ferroelectric orthorhombic HfO2, complex of carbon replacing oxygen and nitrogen replacing oxygen, lowest-energy configuration for each charge state; HSE06 (remark: its two charges lie on unlike sites or axes; not checked against measurements); (+/3+) level relative to the valence band maximum: 2.90 eV; pressure coefficient of the (+3/+1) charge transition level with respect to the valence band edge: -7 meV/GPa; shift per unit pressure of the (+3/+1) trap depth measured from the conduction band edge, EC − ET: 16 meV/GPa
(101) surface of α-cristobalite SiO2 with 4.9 Q³ silanols/nm², band of the bend of OH bonded to Si (mixed with the Si-O stretch of OH bonded to Si; motion of the slab's own bonds; the higher in wavenumber of 2 such; 2 modes per cell) at the reacting site before the step O-SiMe3* + SiCl4 → O-SiCl3* + SiMe3Cl (earlier: SiMe3(NMe2) binds at O-H and loses NMe2 as HNMe2), computational cell 1.6 nm² in area; rev-vdW-DF2 (remark: not checked against measurements); IR band intensity per simulation cell (electric field along the surface normal): 14 km/mol
perovskite BaTiO3 supercell of 8 formula units with 1 Ba replaced by Bi and another 1 by Li, most stable configuration found, fully relaxed, P4mm symmetry, pseudocubic a ≤ b ≤ c; LDA (remark: the same calculation in PBEsol on the r2SCAN+rVV10 structure missed its lab check); ε∞ along a: 6.32; ε^∞_bb: 6.32; high-frequency relative permittivity parallel to the c axis: 5.70
a single Zn adatom at a B step (with a triangular microfacet) of Al(111); transition-state theory on r²SCAN+rVV10 (remark: this method missed its lab check on barriers; only a scale, as the barrier is under 3 kT); hop frequency per pathway for crossing the descending step at 25 °C: 6.8e+10 s⁻¹; hop frequency per pathway for crossing the descending step at 100 °C: 1.2e+11 s⁻¹; hop frequency per pathway for crossing the descending step at 250 °C: 2.4e+11 s⁻¹; hop frequency per pathway for crossing the descending step at 400 °C: 3.4e+11 s⁻¹
the product complex of the gas-phase silylation Ti(CH3CH(CH3)O)4 + Si2H6 → Ti(CH3CH(CH3)O)3(SiH3) + SiH3OCH(CH3)2, singlet; r²SCAN-D4//ωB97X-D3(BJ) (remark: not checked against measurements); enthalpy change from the free reactants at 298 K: 25.9 kJ mol⁻¹
O interstitial near the o-HfO2(100)/a-SiO2 interface, 1.2 Å inside a-SiO2 from interface 1, coordinated by 2 O (q = +2) or by 1 Hf and 1 Si (q = -2); HISS (remark: one site in one model; a metastable level in HSE06; not converged with the cell's size; the same calculation in HSE06 missed its lab check); ε(-1/-2) − E_VBM (orthorhombic HfO2): 2.94 eV
HfZrO4 [Pc], F on O's site next to N on O's site, polar orthorhombic phase, Hf and Zr in alternate (001) planes, charge -1, spin 1/2, on the O site with 1 Hf and 2 Zr at a mean 2.11 Å and the O site with 2 Hf and 2 Zr at a mean 2.19 Å, about C1 symmetry, nucleus: Zr with 7 O at 2.08 to 2.21 Å, 3.31 Å from the atom with the most spin; DD-PBE0 on HSE06 geometries; atomic spin population (Voronoi partitioning): 0.108 electrons
HfCpCl adsorbed on Si-terminated HfSi(210) (axes b < c < a); r²SCAN+rVV10//rev-vdW-DF2 (remark: the same calculation in rev-vdW-DF2 missed its lab check); formation energy relative to Hf(s), CH4(g), HCl(g) and H2(g): 2.11 eV